Simulation summary

Compound; System; Method; Remark; Result
α-cristobalite SiO₂(101) at a surface fluorine density of 4.9 nm⁻²; ligand transfer F* + BBr3 → Br* + BFBr2, which hands Br to a top Si atom (originally bonded to 3 O and 1 F), 1.63 nm² surface cell; transition-state theory on ωB97M-V//r²SCAN+rVV10 with a CCSD(T) cluster correction; r2SCAN+rVV10 missed its lab check on barriers; "base-10 logarithm of the forward rate per unoccupied site in s⁻¹, from the gas at 1 Torr, 150 °C -14.7; base-10 logarithm of the forward rate per unoccupied site in s⁻¹, from the gas at 1 Torr, 250 °C -11.8; base-10 logarithm of the forward rate per unoccupied site in s⁻¹, from the gas at 1 Torr, 350 °C -9.8; log10 of the unimolecular rate constant in s⁻¹ at 150 °C, adsorbed state to transition state -7.0; log10 of the unimolecular rate constant in s⁻¹ at 250 °C, adsorbed state to transition state -3.4; log10 of the unimolecular rate constant in s⁻¹ at 350 °C, adsorbed state to transition state -1.0"
slab of Si(111) whose top-layer atoms are each capped with one H; etch step (*Si)SiHF2 + HCl(g) → *SiH + SiHClF2(g) (HCl breaking the last Si-Si back bond), 1.15 nm² surface cell; transition-state theory on rev-vdW-DF2//r²SCAN+rVV10; r2SCAN+rVV10 missed its lab check on barriers; "log10 of the forward rate per vacant site (s⁻¹) from the gas at a reactant partial pressure of 1 Torr and 25 °C -16.4; log10 of the forward rate per vacant site (s⁻¹) from the gas at a reactant partial pressure of 1 Torr and 250 °C -8.4; log10 of the forward rate per vacant site (s⁻¹) from the gas at a reactant partial pressure of 1 Torr and 600 °C -4.1; common logarithm of the rate coefficient in s⁻¹ for crossing the barrier from the adsorbed state at 25 °C -10.0; common logarithm of the rate coefficient in s⁻¹ for crossing the barrier from the adsorbed state at 250 °C -1.0"